We ran AM05 on In2AlGaP3As [Cm] (remark: doubtful: it includes the strain energy of another functional's geometry) and found that its enthalpy of mixing ΔH_mix from the Cm end members In2Ga2P3As and In2Al2P3As is 2.667 meV atom⁻¹.